Calculated properties

| Crystal | Symmetry | Case | Functional | Remark | Result |
|---|---|---|---|---|---|
| Hf₁₂Al₃Sn | P4/mmm, #123 | neutral V_Hf defect (site 4 of 5), 32-atom cell, from the pure elements | PET-OMat-S (machine-learned potential) | - | energy of formation 2.14 eV |
| AlGa3Ti2O10 | Cm | - | PBEsol | - | mixing enthalpy with respect to Cmcm Al₂TiO₅ and Cmcm Ga₂TiO₅ 3.284 meV atom⁻¹ |
| LiAg₃Lu₄Te₈ | P-3m1, #164 | - | SCAN+rVV10 | - | enthalpy of formation -1.01 eV/atom |
| SnZnGe₂O₆ | R3, #146 | - | MS-B86bl | - | DOS within ~0.4 eV of E_F 0.119 states/eV per atom |
| MgCdHgTe₃ | P-4m2, #115 | neutral Mg_Hg defect (site 2 of 2), 24-atom cell, from the pure elements | PET-OMat-S (machine-learned potential) | - | energy of formation -1.45 eV |
| ordered Cd₀.₅Hg₀.₅Se₀.₅Te₀.₅ | P-4m2, #115 | - | r2SCAN | - | lattice parameter a 4.513 Å; length of lattice vector c 12.65 Å |
| Pt₂PdZn₄ | I4/mmm, #139 | neutral V_Pd defect, 28-atom cell, from the pure elements | r2SCAN+SOC | - | energy of formation 0.79 eV |
| ordered In₀.₅Ga₀.₅S₀.₅Se₀.₅(110) | Pmn2₁, #31 | 11.8 Å film | PBEsol | doubtful: the cells may differ in a second way, such as a distortion that only some of them made, so their differences needn't come from the stated change | conduction band minimum below the vacuum level 3.92 eV |
| Sr₃Bi₂(11-20) | P-3m1, #164 | 5.6 Å film | r2SCAN+SOC | - | calculated lowest direct bandgap 0.457 eV |
| BaPbTi2O6 | Amm2 | - | HSE06 | - | lattice parameter a 3.870 Å; b lattice parameter 7.758 Å; length of lattice vector c 8.928 Å |
| KTcCl₃ | Cc, #9 | neutral Tcᵢ defect, 40-atom cell, from the pure elements | HSE06 | doubtful: it includes the strain energy of another functional's geometry | energy of formation 3.45 eV |
| Y₃InO₆ | R-3, #148 | Si_In defect (site 2 of 2), 1 in 4 | r2SCAN | - | lattice parameter a 9.453 Å; length of lattice vector c 10.98 Å; ⟨d_NN⟩ (dopant site, 6-fold coordination) 1.860 Å; ΔV/V (per-atom volumes) -2.160 % |
| Hf₃Ge₂ | P4/mbm, #127 | Be_Ge defect, 1 in 12 | r2SCAN | - | lattice parameter a 7.106 Å; length of lattice vector c 3.679 Å; ⟨d_NN⟩ (dopant site, 9-fold coordination) 2.721 Å; ΔV/V (per-atom volumes) -0.947 % |
| Ba₂TiS₃Se(010) | Immm, #71 | 9.8 Å film | HISS | - | calculated band gap E_g 1.55 eV |
| Ta₄Rh₅ | I4/mmm, #139 | - | r2SCAN | - | lattice parameter a 8.423 Å; length of lattice vector c 3.929 Å; D_calc 14.75 g/cc; mean NN distance 2.670 Å; shortest interatomic distance 2.638 Å |
| h-BN | - | 2D form, 1 layer | HSE06+BSE | - | binding energy E_b of the lowest-energy direct exciton 2.022 eV; spectral position of the lowest-energy bright exciton 3.596 eV |
| TaW₃Mo₄ | P2/m, #10 | - | r2SCAN | - | Debye characteristic temperature from elastic data 400.1 K |
| MoGeO₂(11-20) | R-3m, #166 | 4.2 Å film | r2SCAN+rVV10 | - | surface energy 1.49 J m⁻² |
| TaWSSe3 | P-3m1 | I substituting for Se (site 2 of 3), 1 in 18 | rVV10 | - | energy of substitution 0.12 eV |
| SrNiIn₄(110) | Cmcm, #63 | 8.6 Å film | r2SCAN | - | surface energy 0.86 J m⁻² |
| Cu₃AsSe₄ | I-42m, #121 | Mo_As defect, 1 in 4 | BEEF-vdW | - | DOS within ~0.4 eV of E_F 0.446 states/eV per atom |
| TaPd₆Zn | P4/mmm, #123 | - | HISS | - | DOS within ~0.4 eV of E_F 0.195 states/eV per atom |
| Cs₄BeP₂(10-10) | R-3m, #166 | 8.6 Å film | HISS+SOC | - | conduction band minimum below the vacuum level 1.02 eV |
| Sr2ScSbO6 | P21/c | (010) surface, 11.4 Å film | PET-OMAD-S (machine-learned potential) | - | surface energy 1.33 J m⁻² |
| Sr₂CrN₃ | P-1, #2 | - | HSE06 | - | calculated band gap E_g 1.94 eV |
| MnMo₁₁Ru₄C₈N₈ | P3m1, #156 | - | SCAN+rVV10 | - | DOS within ~0.4 eV of E_F 0.525 states/eV per atom |
| BaMg2Si2 | I4/mmm | (100) surface, 11.5 Å film | vdW-DF-cx | doubtful | DOS within ~0.2 eV of E_F 0.334 states/eV per atom |
| In₂GaAl₃Sb₆ | P1, #1 | neutral V_Sb defect (site 3 of 3), 36-atom cell, from the pure elements | r2SCAN+rVV10 | doubtful | energy of formation 3.09 eV |
| Sc₃Cu₂Al₇ | C2/m, #12 | Ge_Al defect (6-fold site), 1 in 21 | r2SCAN | - | DOS within ~0.4 eV of E_F 0.365 states/eV per atom |
| RaSb2O6 | P-31m | (11-20) surface, 8.0 Å film | PET-MAD-S 1.6+D3(BJ) (machine-learned potential) | - | surface energy 1.34 J m⁻² |
| Mo₂Ge₃ | C2/m, #12 | - | PBEsol | - | volume per atom 16.6 Å³/atom |
| TaVGe | Pnma | - | PET-OMAD-S (machine-learned potential) | - | bulk modulus K 192 GPa |